GaAs, (110) facet, 4.0 Å thick layer | SCAN | valence band maximum below the vacuum level: 5.43 eV; vs measured: ionisation energy = 5.47 eV (single crystal, (110) face, cleaved surface, photoelectric yield spectra)